We ran HLE17 on a (010) film of Y2GeAs (about 11 Å thick (on the ordered crystal's own axes), with Sc for the outermost Y) and found that its calculated band gap is 0.00 eV.

We ran r2SCAN on ZnRh2Ir (I-4m2) and found that its density of states within about 0.4 eV of the Fermi level is 0.739 states/eV per atom.

When Al12AgCu (C2/m) is calculated with PET-OMAD-S (machine-learned potential), the bulk modulus is 84 GPa.

We ran AM05 on Ca3LaSn12 (P4/mmm) and found that its density of states within about 0.4 eV of the Fermi level is 0.461 states/eV per atom.

When the (11-20) facet of Cu5Ni (P-3m1) (5.0 Å thin film) is calculated with HSE12s (remark: doubtful), the work function is 4.21 eV.

We ran LDA on SnSi8C (R3m) (remark: doubtful) and found that its density of states within about 0.2 eV of the Fermi level is 0.110 states/eV per atom.

We ran HSE06 on a (110)-oriented slab of CuGaTe2 (copper gallium telluride) (thickness of about 8 Å, with substitution of the outermost Te by Se) and found that its calculated smallest direct gap is 1.869 eV.

We ran PBEsol on the (110) surface of Sr2IrGe (Amm2) (9.5 Å film) and found that its surface energy is 0.82 J/m2.